Ti2Al (space group P63/mmc) / DFT-PBEsol / density of states within about 0.4 eV of the Fermi level: 1.087 states/eV per atom
Ti₃Hf₄CN₆ (space group R3m) / DFT-HSE06 / density of states within about 0.4 eV of the Fermi level: 0.277 states/eV per atom
Ni₃PtCa₂ (space group R3̄m) / DFT-PBEsol / density of states within about 0.4 eV of the Fermi level: 0.754 states/eV per atom
Ti₂NbC₃ (space group P3̄m1) / DFT-PBEsol / density of states within about 0.4 eV of the Fermi level: 0.271 states/eV per atom
Pd₄Pt₆Si₅ (space group C2), Ni_{Pt} center (site 5 of 6), site fraction 1/12 / r²SCAN+rVV10 / density of states within about 0.4 eV of the Fermi level: 0.347 states/eV per atom
CuI3 (space group P-1), neutral I vacancy (site 1 of 3), 32-atom cell / DFT-r2SCAN / density of states within about 0.4 eV of the Fermi level: 0.563 states/eV per atom
Sc₄AsTe₃ (space group Cmmm), Si_{As} center, site fraction 1/4 / DFT-r2SCAN / density of states within about 0.4 eV of the Fermi level: 0.546 states/eV per atom
In3Ga2AlN3As3 (space group Cm) / BLYP / density of states within about 0.4 eV of the Fermi level: 0.136 states/eV per atom
SrCu3Si2 (space group P63/mmc), As substituting for Si, 1 in 12 / WC / density of states within about 0.4 eV of the Fermi level: 0.371 states/eV per atom
Al₂Ga₃N₃As₂ (space group R3m) / DFT-r2SCAN / density of states within about 0.4 eV of the Fermi level: 0.102 states/eV per atom
Ag2V2TiS6 (space group C2/m) / OFR2 / density of states within about 0.4 eV of the Fermi level: 0.503 states/eV per atom
IrGe₂ (space group C2/m), neutral V_{Ge} center (site 3 of 3), cell size N_atoms = 36 / r²SCAN+SOC / density of states within about 0.4 eV of the Fermi level: 0.383 states/eV per atom
AgZrHf₂N (space group P2/m), As_{N} center, site fraction 1/6 / DFT-PBEsol / density of states within about 0.4 eV of the Fermi level: 0.572 states/eV per atom
CuNiY₂C (space group P4/mmm), neutral C_{Ni} center, cell size N_atoms = 30 / AM05 / density of states within about 0.4 eV of the Fermi level: 0.658 states/eV per atom
NiCrCaAs₂ (space group I4̄m2), Mo_{Cr} center, site fraction 1/5 / DFT-PBEsol / density of states within about 0.4 eV of the Fermi level: 0.606 states/eV per atom / spin polarisation near the Fermi level: 8.02 % / net spin moment of the cell: 7.946 μB / largest spin moment on one atom: 1.927 μB
Al₂Co₂Ir₂MnHf (space group P4̄m2), neutral V_{Hf} center, cell size N_atoms = 32 / DFT-PBEsol / density of states within about 0.4 eV of the Fermi level: 0.597 states/eV per atom / spin polarisation near the Fermi level: 35.99 % / net spin moment of the cell: 16.96 μB / largest spin moment on one atom: 2.901 μB
Mo₃TiS₄Se₄ (space group P3m1), Br_{S} center (site 1 of 4), site fraction 1/16 / HSE06+D3(BJ) / density of states within about 0.4 eV of the Fermi level: 0.153 states/eV per atom
Bi₂SnZn (space group I4̄2d), In_{Sn} center, site fraction 1/8 / DFT-r2SCAN / density of states within about 0.4 eV of the Fermi level: 0.165 states/eV per atom
Sn₂AlNb₅ (space group I4/mcm) / DFT-PBEsol / density of states within about 0.4 eV of the Fermi level: 0.637 states/eV per atom
Nb₅BaO₈ (space group P4/m) / r²SCAN+D3(BJ)-ATM / density of states within about 0.4 eV of the Fermi level: 0.167 states/eV per atom
Y5S6 (space group C2/m) / DFT-PBEsol / density of states within about 0.4 eV of the Fermi level: 0.342 states/eV per atom / shear modulus (Hill average): 49.41 GPa / Young's modulus (Hill average): 122.9 GPa / Poisson's ratio (Hill average): 0.243 / longitudinal speed of sound in a polycrystal: 5.771 km/s / transverse speed of sound in a polycrystal: 3.361 km/s
Cu₂Sr₃Ba (space group C2/m) / DFT-r2SCAN / density of states within about 0.4 eV of the Fermi level: 0.869 states/eV per atom
Ga₄Pd₃IrY₂ (space group P4̄m2) / DFT-PBEsol (remark: doubtful: it relaxed to a cell whose proportions differ from the given one's by over 8%) / density of states within about 0.4 eV of the Fermi level: 0.542 states/eV per atom
Fr2CuF5 (space group P4/mmm), neutral Fr vacancy, 32-atom cell / r²SCAN+D4 / density of states within about 0.4 eV of the Fermi level: 0.253 states/eV per atom / spin polarisation near the Fermi level: 66.41 % / net spin moment of the cell: 4.754 μB / largest spin moment on one atom: 0.780 μB